Simulation summary

r2SCAN+rVV10 run on hydroxylated α-cristobalite SiO2(101) (single silanols, 4.9 OH/nm²), gain peak (mostly the C-O stretch of CO bonded to Ru) in the infrared difference spectrum (after less before, reacting groups only, field normal to the surface, 20 cm-1 line width) of the step O-H* + RuCpEt(CO)2 → O-Ru(C5H5)(CO)2* + C2H6, 1.6 nm² cell (remark: such values missed their lab check in r2SCAN+rVV10; the product may have lower forms) finished: harm. freq. = 2035 cm-1
r2SCAN+rVV10 run on amorphous HfO2 slab bearing 6.7 OH per square nanometer of surface, band of the O-H stretch of OH bonded to Hf (one mode per cell) at the reacting site before the step O-H* + SiMe3(NMe2) → O-SiMe3* + HNMe2, 1.2 nm² cell (remark: such values missed their lab check in r2SCAN+rVV10; one small patch, and a learned potential made the glass) finished: harm. freq. = 3841 cm-1, anharmonic vibrational frequency in the Morse approximation = 3654 cm-1, harmonic freq. (deuterated, H → D) = 2796 cm-1